HSE06 hybrid DFT run on cubic Ca2Ge finished: calculated E_gap = 1.0 eV